Computed values

According to DFT (LDA), PbMgSSe (#38) has an average volume per atom of 23 A^3/atom.
According to DFT-PBEsol, GdRu2Ge2 (#139) has a crystal density of 9.591 g/cm³, a ⟨d_NN⟩ of 2.581 angstrom, a length of lattice vector a of 4.212 angstrom, a unit-cell parameter c of 9.850 angstrom and an average distance from the Ru site to its 4 nearest neighbors of 2.416 angstrom. In the lab, it shows a = 4.231, c = 9.895 Å (CeAl2Ga2 type).